{"formula": "Zn/m-HfO2(-111) (single adatom, clean surface)", "xc": "transition-state theory on PBEsol with r2SCAN+rVV10's prefactor", "remark": "the same calculation in r2SCAN+rVV10 missed its lab check on barriers", "k_hop per path along the easiest direction (T = 25 °C) [s⁻¹]": 8e+08, "k_hop per path along the easiest direction (T = 100 °C) [s⁻¹]": 6.5e+09, "k_hop per path along the easiest direction (T = 250 °C) [s⁻¹]": 7.1e+10, "k_hop per path along the easiest direction (T = 400 °C) [s⁻¹]": 2.7e+11}
{"formula": "adsorbed Rh monomer on ML 1T-ZrS2", "xc": "transition-state theory on PBEsol with r2SCAN+rVV10's prefactor", "remark": "the same calculation in r2SCAN+rVV10 missed its lab check on barriers", "k_hop per path along the easiest direction (T = 25 °C) [s⁻¹]": 1.3e-06, "k_hop per path along the easiest direction (T = 100 °C) [s⁻¹]": 0.0070, "k_hop per path along the easiest direction (T = 250 °C) [s⁻¹]": 120, "k_hop per path along the easiest direction (T = 400 °C) [s⁻¹]": 27000}